Hf1 Nb1 O4 (I4₁/a)
functional: LAK
remark: doubtful: it includes the strain energy of another functional's geometry
energy relative to the P-4m2 phase: -4.82 meV per atom

M-yttrium tantalate
functional: MS2
remark: doubtful: it includes the strain energy of another functional's geometry
energy relative to the P-4m2 phase: -223.7 meV per atom

ZnCdTe2 (R3m)
functional: PBEsol
energy relative to the P-4m2 phase: 7.56 meV per atom

Cd2SeTe (P3m1)
functional: MACE-MPA-0 (machine-learned potential)
energy relative to the P-4m2 phase: -1.68 meV per atom

scandium tantalate (ScTaO₄) (C2/c)
functional: LAK
remark: doubtful: it includes the strain energy of another functional's geometry
energy relative to the P-4m2 phase: -116.9 meV per atom

AlTaO4 (C2/c)
functional: r²SCAN
remark: doubtful: it includes the strain energy of another functional's geometry
energy relative to the P-4m2 phase: -156.7 meV per atom

HZO (HfZrO₄) (I4₁/a)
functional: LDA
remark: doubtful: it includes the strain energy of another functional's geometry
energy relative to the P-4m2 phase: 1.02 meV per atom